Relaxed structures from a DFT study of these cases:
- a Si vacancy with added H near the interface of pseudomorphic Si0.5Ge0.5 on Si(001)
- a Si vacancy near the interface of pseudomorphic Si0.5Ge0.5 on Si(001)

They can include metastable forms and reference structures, such as a clean host or a free molecule. Learned potentials proposed many of the starting structures, and made any amorphous part.

A periodic cell (Ge60HSi179, charge -1), relaxed in r2SCAN:
240
Lattice="12.174 0 0 0 12.174 0 0 0 33.1968" pbc="T T T"
Ge 7.9 0.593 0.7
Si 11.581 1.816 0.684
Si 3.036 3.02 0.739
Si 6.667 4.264 0.683
Ge 10.336 5.47 0.675
Ge 1.824 6.669 0.723
Si 5.456 7.963 0.695
Ge 9.108 9.161 0.708
Ge 0.616 10.307 0.706
Si 4.258 11.569 0.733
Ge 0.02 0.02 2.119
Si 3.649 1.208 2.121
Ge 7.248 2.453 2.119
Ge 10.992 3.629 2.108
Si 2.41 4.818 2.12
Ge 6.07 6.111 2.062
Ge 9.781 7.319 2.137
Si 1.222 8.498 2.132
Si 4.888 9.763 2.105
Si 8.476 10.962 2.135
Si 1.859 0.618 3.522
Si 5.442 1.796 3.527
Ge 9.124 3.047 3.531
Si 0.622 4.263 3.529
Ge 4.226 5.48 3.509
Ge 7.895 6.736 3.535
Si 11.631 7.886 3.527
Ge 3.052 9.153 3.517
Si 6.678 10.367 3.519
Ge 10.314 11.562 3.517
Si 6.081 0.005 4.911
Si 0.023 6.073 4.897
Si 3.646 7.313 4.91
Si 7.287 8.571 4.906
Ge 10.994 9.711 4.916
Si 2.466 11.011 4.913
Ge 9.726 1.22 5.001
Ge 1.224 2.435 4.951
Ge 4.864 3.626 4.952
Ge 8.497 4.881 4.972
Si 7.852 0.627 6.339
Ge 1.843 6.673 6.32
Ge 5.473 7.916 6.298
Ge 9.123 9.104 6.333
Ge 0.646 10.433 6.345
Si 4.266 11.607 6.287
Si 11.577 1.829 6.384
Si 3.038 3.067 6.372
Si 6.688 4.23 6.362
Ge 10.394 5.491 6.357
Si 7.27 2.428 7.729
Si 10.995 3.642 7.735
Ge 1.209 8.539 7.746
Ge 4.858 9.791 7.71
Ge 8.557 11.003 7.736
Si 0.016 0.056 7.797
Ge 3.661 1.229 7.754
Si 2.467 4.864 7.754
Ge 6.088 6.066 7.758
Si 9.727 7.296 7.766
Ge 9.137 3.031 9.092
Si 7.927 6.714 9.127
Si 1.827 0.644 9.177
Si 5.489 1.88 9.155
Ge 0.633 4.26 9.166
Si 4.251 5.461 9.155
Ge 11.535 7.923 9.192
Ge 3.041 9.171 9.188
Ge 6.706 10.386 9.16
Si 10.391 11.567 9.155
Si 4.84 3.66 10.542
Ge 8.524 4.895 10.519
Si 2.415 11.019 10.547
Ge 6.118 0.081 10.586
Ge 9.756 1.202 10.568
Si 1.276 2.448 10.588
Si 0.049 6.099 10.574
Ge 3.674 7.283 10.586
Ge 7.324 8.517 10.573
Si 10.932 9.774 10.569
Ge 10.381 5.516 11.947
Si 7.948 0.64 12.017
Ge 11.625 1.827 11.993
Si 3.061 3.091 11.978
Ge 6.675 4.248 11.951
Si 1.841 6.661 11.98
Si 5.5 7.911 11.975
Si 9.137 9.206 11.967
Ge 0.606 10.385 11.955
Ge 4.226 11.627 11.963
Si 3.652 1.291 13.355
Si 7.346 2.458 13.37
Ge 10.97 3.686 13.415
Si 2.464 4.896 13.403
Ge 6.067 6.101 13.411
Ge 9.707 7.362 13.37
Ge 1.25 8.505 13.359
Ge 4.904 9.754 13.353
Si 8.572 11.002 13.367
Si 0.016 12.172 13.413
Ge 1.865 0.63 14.781
Ge 5.485 1.887 14.753
Si 9.111 3.087 14.779
Si 0.648 4.305 14.771
Si 4.245 5.532 14.846
Si 7.915 6.68 14.784
Ge 11.565 7.963 14.802
Ge 3.094 9.107 14.827
Ge 6.748 10.407 14.786
Si 10.376 11.576 14.768
Si 6.083 0.072 16.163
Ge 9.719 1.236 16.158
Ge 1.212 2.488 16.198
Si 4.872 3.712 16.18
Si 8.526 4.887 16.169
Ge 0.046 6.104 16.21
Ge 7.34 8.502 16.188
Si 10.983 9.798 16.187
Si 3.748 7.352 16.294
Ge 2.502 10.969 16.261
Si 6.696 4.303 17.547
Si 9.177 9.173 17.546
Si 7.88 0.594 17.552
Si 11.541 1.832 17.578
Si 3.063 3.106 17.561
Si 10.341 5.48 17.56
Si 1.892 6.756 17.601
Si 0.608 10.371 17.587
Si 4.367 11.627 17.632
Si 5.548 8.101 17.719
Si 3.607 1.273 18.909
Si 7.255 2.435 18.901
Si 10.929 3.654 18.929
Si 2.452 4.909 18.94
Si 6.112 6.144 18.922
Si 9.793 7.337 18.907
Si 8.186 10.834 18.866
Si 12.057 12.15 18.939
Si 1.343 8.596 18.958
Si 5.346 10.122 19.179
Si 10.122 11.477 20.214
Si 1.763 0.599 20.261
Si 5.429 1.82 20.289
Si 9.095 3.005 20.269
Si 0.602 4.265 20.27
Si 4.286 5.512 20.291
Si 7.97 6.664 20.279
Si 11.636 7.929 20.275
Si 3.263 9.264 20.268
H 7.044 9.584 20.962
Si 5.913 11.972 21.397
Si 9.653 1.145 21.604
Si 1.176 2.423 21.626
Si 4.85 3.661 21.635
Si 8.524 4.829 21.637
Si 0.006 6.087 21.638
Si 3.671 7.357 21.62
Si 10.907 9.727 21.611
Si 2.405 10.968 21.646
Si 7.365 8.374 21.758
Si 7.762 0.475 22.845
Si 11.504 1.785 22.959
Si 3.014 3.036 22.985
Si 6.682 4.231 22.997
Si 10.35 5.451 22.994
Si 1.838 6.708 22.978
Si 5.469 7.874 23.041
Si 0.563 10.343 22.968
Si 4.229 11.593 22.985
Si 9.168 9.068 23.057
Si 7.261 2.337 24.281
Si 10.933 3.612 24.34
Si 2.419 4.867 24.343
Si 1.193 8.521 24.338
Si 4.849 9.747 24.338
Si 8.48 10.935 24.319
Si 12.141 12.161 24.342
Si 3.619 1.218 24.36
Si 6.073 6.043 24.384
Si 9.757 7.249 24.397
Si 1.792 0.604 25.708
Si 5.457 1.809 25.703
Si 9.085 2.989 25.669
Si 0.589 4.244 25.7
Si 4.239 5.448 25.727
Si 7.903 6.664 25.731
Si 11.572 7.89 25.735
Si 3.025 9.127 25.697
Si 6.675 10.327 25.707
Si 10.306 11.554 25.691
Si 9.717 1.2 27.068
Si 1.198 2.427 27.074
Si 4.857 3.626 27.081
Si 8.501 4.818 27.062
Si 12.168 6.061 27.085
Si 3.63 7.294 27.062
Si 7.287 8.504 27.073
Si 10.93 9.731 27.064
Si 2.414 10.95 27.062
Si 6.068 12.157 27.066
Si 7.891 0.594 28.431
Si 11.546 1.818 28.431
Si 3.029 3.026 28.437
Si 6.681 4.236 28.442
Si 10.328 5.448 28.427
Si 1.819 6.682 28.441
Si 5.457 7.894 28.426
Si 9.11 9.119 28.435
Si 0.59 10.344 28.422
Si 4.242 11.553 28.427
Si 3.637 1.202 29.798
Si 7.287 2.412 29.808
Si 10.946 3.637 29.803
Si 2.434 4.859 29.801
Si 6.069 6.07 29.793
Si 9.716 7.284 29.786
Si 1.202 8.521 29.788
Si 4.854 9.723 29.782
Si 8.506 10.95 29.798
Si 12.171 12.169 29.792
Si 11.547 7.905 31.14
Si 10.343 11.565 31.147
Si 1.822 0.596 31.17
Si 5.453 1.817 31.17
Si 9.118 3.027 31.161
Si 0.61 4.245 31.157
Si 4.253 5.469 31.173
Si 7.888 6.687 31.156
Si 3.034 9.125 31.153
Si 6.671 10.34 31.15
Si 9.759 1.213 32.523
Si 1.229 2.428 32.535
Si 4.841 3.64 32.544
Si 8.477 4.849 32.508
Si 12.172 6.084 32.488
Si 3.659 7.313 32.522
Si 7.27 8.517 32.513
Si 10.945 9.737 32.496
Si 2.462 10.95 32.53
Si 6.048 12.156 32.519

A periodic cell (Ge60HSi179, charge -1), relaxed in r2SCAN:
240
Lattice="12.174 0 0 0 12.174 0 0 0 33.1968" pbc="T T T"
Ge 7.91 0.607 0.687
Si 11.59 1.83 0.67
Si 3.043 3.034 0.724
Si 6.67 4.278 0.668
Ge 10.345 5.482 0.665
Ge 1.833 6.681 0.712
Si 5.465 7.976 0.687
Ge 9.119 9.173 0.701
Ge 0.631 10.324 0.696
Si 4.269 11.584 0.721
Ge 0.026 0.03 2.11
Si 3.653 1.216 2.11
Ge 7.25 2.462 2.107
Ge 10.997 3.636 2.099
Si 2.415 4.825 2.111
Ge 6.074 6.118 2.055
Ge 9.787 7.324 2.131
Si 1.229 8.506 2.123
Si 4.893 9.772 2.096
Si 8.482 10.971 2.126
Si 1.866 0.614 3.517
Si 5.448 1.792 3.518
Ge 9.13 3.042 3.522
Si 0.63 4.258 3.522
Ge 4.233 5.475 3.503
Ge 7.903 6.728 3.53
Si 11.64 7.88 3.521
Ge 3.06 9.148 3.512
Si 6.686 10.362 3.513
Ge 10.322 11.556 3.51
Ge 1.228 2.425 4.947
Ge 4.868 3.616 4.949
Si 0.028 6.062 4.895
Si 3.651 7.302 4.908
Si 7.289 8.559 4.902
Ge 10.995 9.697 4.911
Si 2.468 11 4.91
Si 6.084 12.17 4.904
Ge 9.729 1.21 4.994
Ge 8.503 4.869 4.97
Si 7.857 0.605 6.333
Ge 1.851 6.648 6.322
Ge 5.48 7.891 6.298
Ge 9.127 9.077 6.331
Ge 0.65 10.404 6.342
Si 4.272 11.586 6.283
Si 11.583 1.805 6.381
Si 3.044 3.045 6.371
Si 6.696 4.207 6.362
Ge 10.402 5.465 6.357
Si 7.277 2.399 7.728
Si 11.001 3.611 7.74
Ge 4.857 9.765 7.708
Ge 8.556 10.974 7.731
Si 0.015 0.023 7.792
Ge 3.666 1.202 7.752
Si 2.472 4.835 7.76
Ge 6.091 6.036 7.763
Si 9.726 7.263 7.77
Ge 1.207 8.506 7.75
Ge 9.145 2.989 9.098
Si 7.931 6.667 9.14
Si 1.831 0.597 9.169
Si 5.498 1.841 9.155
Ge 0.642 4.215 9.176
Si 4.259 5.418 9.165
Ge 11.533 7.876 9.199
Ge 3.043 9.132 9.189
Ge 6.709 10.345 9.158
Si 10.391 11.526 9.151
Ge 8.525 4.839 10.538
Ge 6.12 0.036 10.586
Ge 9.758 1.152 10.575
Si 1.282 2.386 10.589
Si 4.852 3.61 10.552
Si 0.041 6.046 10.587
Ge 3.674 7.241 10.59
Ge 7.324 8.473 10.576
Si 10.926 9.731 10.568
Si 2.414 10.976 10.551
Si 7.948 0.581 12.023
Ge 11.633 1.763 11.999
Si 3.077 3.002 11.977
Ge 6.682 4.178 11.982
Ge 10.379 5.444 11.976
Si 1.838 6.611 11.979
Si 5.504 7.855 11.982
Si 9.136 9.152 11.972
Ge 0.598 10.339 11.955
Ge 4.232 11.567 11.966
Si 3.673 1.209 13.384
Si 7.342 2.369 13.41
Ge 10.96 3.593 13.445
Si 2.452 4.809 13.361
Ge 6.074 6.045 13.423
Ge 9.704 7.307 13.378
Ge 1.241 8.461 13.354
Ge 4.909 9.696 13.362
Si 8.571 10.945 13.378
Si 0.018 12.114 13.434
Ge 1.881 0.55 14.803
Ge 5.506 1.749 14.826
Si 9.102 2.977 14.831
Si 0.659 4.23 14.758
Si 4.227 5.407 14.797
Si 7.92 6.634 14.807
Ge 11.56 7.919 14.806
Ge 3.084 9.051 14.816
Ge 6.755 10.335 14.805
Si 10.365 11.528 14.782
Ge 1.233 2.428 16.197
Si 4.875 3.616 16.173
Si 8.527 4.817 16.164
Ge 0.034 6.03 16.177
Si 3.674 7.21 16.195
Ge 7.336 8.454 16.231
Si 10.964 9.756 16.192
Ge 9.69 1.121 16.26
Ge 2.538 10.896 16.302
Si 6.115 12.098 16.284
Si 6.708 4.189 17.524
Si 10.35 5.411 17.534
Si 11.566 1.797 17.581
Si 3.094 3.003 17.577
Si 1.857 6.668 17.574
Si 5.453 7.853 17.585
Si 9.188 9.121 17.596
Si 0.601 10.329 17.574
Si 7.887 0.403 17.748
Si 4.417 11.418 17.755
Si 3.703 1.174 18.943
Si 7.313 2.38 18.922
Si 10.957 3.626 18.923
Si 2.459 4.839 18.927
Si 6.1 6.013 18.879
Si 9.774 7.25 18.869
Si 1.206 8.499 18.915
Si 0.025 12.166 18.929
Si 5.067 9.55 19.176
Si 8.474 10.697 19.192
Si 7.892 6.774 20.192
Si 1.845 0.618 20.28
Si 5.462 1.927 20.301
Si 9.112 3.081 20.276
Si 0.61 4.264 20.271
Si 4.261 5.517 20.275
Si 11.554 7.908 20.268
Si 3.029 9.127 20.252
Si 10.365 11.571 20.267
H 6.398 11.249 20.803
Si 7.197 8.882 21.057
Si 9.735 1.242 21.62
Si 1.219 2.447 21.632
Si 8.501 4.953 21.601
Si 0.002 6.098 21.628
Si 3.634 7.339 21.632
Si 10.969 9.759 21.63
Si 2.439 10.961 21.622
Si 6.036 0.18 21.727
Si 4.853 3.728 21.654
Si 5.557 8.075 22.773
Si 8.991 9.207 22.778
Si 7.921 0.685 23.015
Si 11.555 1.857 22.983
Si 3.03 3.083 22.997
Si 6.697 4.339 22.983
Si 10.328 5.526 22.97
Si 1.82 6.716 22.991
Si 0.613 10.367 22.986
Si 4.225 11.619 23.012
Si 6.098 6.233 24.242
Si 9.67 7.406 24.237
Si 12.165 0.026 24.34
Si 10.945 3.696 24.335
Si 1.213 8.548 24.344
Si 4.882 9.763 24.292
Si 8.509 10.973 24.292
Si 3.627 1.265 24.364
Si 7.307 2.513 24.354
Si 2.426 4.907 24.355
Si 4.285 5.558 25.645
Si 11.513 7.965 25.647
Si 1.804 0.65 25.712
Si 5.476 1.874 25.697
Si 9.132 3.093 25.713
Si 0.593 4.303 25.704
Si 7.906 6.757 25.659
Si 3.057 9.161 25.675
Si 6.69 10.383 25.672
Si 10.325 11.586 25.678
Si 6.085 0.033 27.044
Si 4.876 3.719 27.03
Si 8.513 4.929 27.045
Si 12.139 6.144 27.036
Si 3.649 7.342 27.046
Si 7.299 8.563 27.045
Si 2.438 10.986 27.043
Si 9.731 1.243 27.052
Si 1.202 2.478 27.067
Si 10.944 9.773 27.051
Si 7.904 0.636 28.416
Si 11.556 1.852 28.423
Si 3.048 3.094 28.401
Si 6.695 4.298 28.413
Si 10.336 5.518 28.419
Si 1.81 6.737 28.398
Si 5.475 7.94 28.408
Si 9.12 9.162 28.419
Si 0.609 10.376 28.404
Si 4.26 11.597 28.408
Si 0.01 0.025 29.777
Si 3.652 1.256 29.765
Si 7.296 2.461 29.779
Si 10.948 3.681 29.779
Si 2.427 4.91 29.769
Si 6.077 6.114 29.779
Si 9.724 7.335 29.785
Si 1.215 8.558 29.775
Si 4.867 9.764 29.767
Si 8.516 10.988 29.785
Si 1.84 0.63 31.146
Si 5.465 1.852 31.147
Si 9.126 3.06 31.142
Si 0.615 4.276 31.136
Si 4.253 5.505 31.149
Si 7.896 6.718 31.148
Si 11.561 7.94 31.132
Si 3.049 9.155 31.139
Si 6.684 10.37 31.139
Si 10.356 11.591 31.135
Si 6.056 0.011 32.502
Si 9.766 1.239 32.506
Si 1.234 2.453 32.517
Si 4.842 3.668 32.522
Si 8.483 4.873 32.496
Si 0.004 6.108 32.476
Si 3.667 7.338 32.511
Si 7.277 8.543 32.506
Si 10.956 9.764 32.49
Si 2.474 10.979 32.513

A periodic cell (Ge60HSi179, net moment 1 μB), relaxed in r2SCAN:
240
Lattice="12.174 0 0 0 12.174 0 0 0 33.1968" pbc="T T T"
Ge 7.908 0.597 0.703
Si 11.588 1.82 0.689
Si 3.044 3.023 0.743
Si 6.672 4.268 0.686
Ge 10.343 5.474 0.682
Ge 1.832 6.672 0.729
Si 5.464 7.966 0.701
Ge 9.116 9.165 0.714
Ge 0.627 10.313 0.714
Si 4.267 11.573 0.737
Ge 0.024 0.022 2.123
Si 3.652 1.208 2.122
Ge 7.25 2.453 2.119
Ge 10.994 3.629 2.111
Si 2.414 4.818 2.123
Ge 6.073 6.111 2.065
Ge 9.783 7.319 2.141
Si 1.226 8.498 2.135
Si 4.891 9.763 2.107
Si 8.479 10.963 2.137
Si 1.863 0.613 3.523
Si 5.445 1.79 3.526
Ge 9.126 3.041 3.53
Si 0.625 4.257 3.529
Ge 4.229 5.475 3.51
Ge 7.898 6.729 3.536
Si 11.634 7.88 3.527
Ge 3.056 9.147 3.518
Si 6.682 10.362 3.52
Ge 10.318 11.556 3.516
Ge 1.224 2.426 4.948
Ge 4.863 3.617 4.949
Si 0.022 6.064 4.895
Si 3.646 7.304 4.909
Si 7.285 8.562 4.905
Ge 10.991 9.701 4.913
Si 2.465 11.001 4.912
Si 6.08 12.17 4.908
Ge 9.724 1.21 4.997
Ge 8.495 4.872 4.97
Si 7.85 0.612 6.333
Ge 1.843 6.657 6.316
Ge 5.473 7.9 6.296
Ge 9.122 9.088 6.328
Ge 0.644 10.414 6.339
Si 4.265 11.591 6.283
Si 11.576 1.812 6.377
Si 3.038 3.051 6.367
Si 6.686 4.216 6.359
Ge 10.393 5.475 6.351
Ge 3.656 1.209 7.746
Si 7.264 2.409 7.721
Si 10.991 3.622 7.726
Si 2.464 4.845 7.747
Ge 1.203 8.518 7.739
Ge 4.852 9.772 7.705
Ge 8.55 10.984 7.727
Si 0.008 0.035 7.785
Ge 6.083 6.048 7.756
Si 9.722 7.276 7.76
Si 5.484 1.855 9.144
Ge 9.133 3.008 9.079
Si 7.924 6.689 9.123
Si 10.384 11.543 9.142
Si 1.819 0.614 9.162
Ge 0.631 4.232 9.154
Si 4.246 5.437 9.15
Ge 11.529 7.895 9.184
Ge 3.034 9.145 9.179
Ge 6.701 10.361 9.151
Si 4.833 3.63 10.53
Ge 8.521 4.864 10.511
Si 2.403 10.991 10.536
Ge 6.11 0.055 10.574
Ge 9.744 1.176 10.553
Si 1.264 2.412 10.57
Si 0.042 6.065 10.561
Ge 3.66 7.256 10.58
Ge 7.315 8.49 10.563
Si 10.92 9.747 10.552
Ge 6.671 4.208 11.936
Ge 10.382 5.47 11.939
Ge 0.588 10.357 11.939
Ge 4.216 11.595 11.947
Si 7.94 0.608 12.003
Ge 11.609 1.796 11.976
Si 3.049 3.045 11.953
Si 1.825 6.628 11.97
Si 5.491 7.875 11.963
Si 9.13 9.172 11.953
Si 3.641 1.253 13.341
Ge 9.709 7.321 13.345
Ge 1.218 8.477 13.342
Ge 4.888 9.719 13.333
Si 7.338 2.418 13.361
Ge 10.96 3.637 13.419
Si 2.439 4.84 13.368
Ge 6.059 6.057 13.389
Si 8.563 10.967 13.351
Si 12.168 12.142 13.396
Ge 5.477 1.842 14.741
Si 7.923 6.623 14.745
Ge 1.841 0.605 14.754
Si 9.096 3.036 14.784
Si 0.641 4.261 14.767
Si 4.225 5.447 14.791
Ge 11.541 7.933 14.805
Ge 3.067 9.074 14.794
Ge 6.737 10.366 14.761
Si 10.357 11.541 14.761
Si 6.069 0.021 16.147
Ge 7.341 8.444 16.129
Ge 9.704 1.182 16.175
Ge 1.212 2.447 16.201
Si 4.864 3.66 16.169
Si 8.523 4.847 16.159
Ge 0.028 6.064 16.198
Si 3.676 7.254 16.193
Si 10.946 9.772 16.194
Ge 2.458 10.938 16.221
Si 6.697 4.248 17.529
Si 5.508 7.896 17.546
Si 7.842 0.543 17.574
Si 11.533 1.804 17.582
Si 3.077 3.04 17.57
Si 10.334 5.444 17.553
Si 1.876 6.702 17.586
Si 9.129 9.115 17.552
Si 0.585 10.343 17.584
Si 4.338 11.554 17.583
Si 3.632 1.193 18.925
Si 7.277 2.411 18.905
Si 10.936 3.634 18.93
Si 2.46 4.864 18.935
Si 6.117 6.075 18.907
Si 9.793 7.3 18.901
Si 1.335 8.559 18.934
Si 5.218 9.799 18.891
Si 8.193 10.789 18.9
Si 12.052 12.131 18.943
Si 1.765 0.588 20.271
Si 5.447 1.846 20.292
Si 9.103 3.02 20.28
Si 0.608 4.256 20.273
Si 4.287 5.495 20.286
Si 7.951 6.692 20.263
Si 11.633 7.922 20.27
Si 3.261 9.21 20.252
Si 10.122 11.48 20.257
H 6.431 11.083 20.982
Si 9.695 1.184 21.632
Si 1.205 2.428 21.634
Si 8.525 4.861 21.635
Si 0.015 6.088 21.636
Si 3.684 7.337 21.625
Si 7.335 8.475 21.639
Si 10.937 9.732 21.619
Si 2.462 10.965 21.626
Si 4.865 3.672 21.654
Si 6.042 0.111 21.76
Si 11.543 1.813 22.979
Si 3.03 3.054 23
Si 6.697 4.28 23.008
Si 10.351 5.484 22.991
Si 1.843 6.717 22.982
Si 5.497 7.936 22.994
Si 9.127 9.128 22.997
Si 0.608 10.351 22.965
Si 7.909 0.65 23.061
Si 4.22 11.608 23.056
Si -0.001 -0.001 24.345
Si 10.951 3.65 24.348
Si 1.211 8.533 24.345
Si 3.626 1.254 24.399
Si 7.305 2.475 24.4
Si 2.435 4.888 24.353
Si 6.089 6.105 24.368
Si 9.739 7.304 24.364
Si 4.87 9.755 24.36
Si 8.516 10.957 24.365
Si 1.803 0.625 25.735
Si 5.471 1.845 25.739
Si 9.14 3.064 25.741
Si 0.604 4.272 25.709
Si 4.259 5.485 25.722
Si 7.916 6.702 25.729
Si 11.567 7.919 25.72
Si 3.038 9.138 25.711
Si 6.692 10.354 25.728
Si 10.349 11.565 25.717
Si 6.084 0.009 27.084
Si 9.742 1.221 27.084
Si 1.206 2.454 27.088
Si 4.866 3.666 27.096
Si 8.525 4.882 27.1
Si 12.172 6.093 27.082
Si 3.643 7.311 27.076
Si 7.302 8.527 27.087
Si 10.956 9.744 27.084
Si 2.431 10.965 27.075
Si 7.91 0.614 28.443
Si 3.038 3.054 28.448
Si 1.824 6.703 28.445
Si 5.471 7.912 28.437
Si 9.127 9.139 28.447
Si 0.611 10.356 28.44
Si 4.256 11.571 28.439
Si 11.563 1.837 28.451
Si 6.696 4.265 28.454
Si 10.351 5.489 28.454
Si 0.011 0.009 29.805
Si 3.647 1.222 29.803
Si 7.299 2.433 29.813
Si 10.956 3.658 29.814
Si 2.437 4.88 29.81
Si 6.078 6.09 29.807
Si 9.732 7.312 29.81
Si 1.217 8.534 29.803
Si 4.866 9.739 29.792
Si 8.519 10.967 29.808
Si 1.836 0.608 31.178
Si 5.465 1.83 31.173
Si 9.129 3.042 31.169
Si 0.618 4.258 31.168
Si 4.259 5.483 31.18
Si 7.899 6.701 31.168
Si 11.562 7.924 31.157
Si 3.048 9.135 31.163
Si 6.684 10.352 31.157
Si 10.356 11.577 31.157
Si 9.766 1.224 32.528
Si 1.236 2.437 32.542
Si 4.846 3.649 32.546
Si 8.484 4.859 32.515
Si 0.005 6.094 32.498
Si 3.667 7.321 32.531
Si 7.278 8.527 32.522
Si 10.956 9.751 32.509
Si 2.471 10.959 32.537
Si 6.056 12.166 32.522
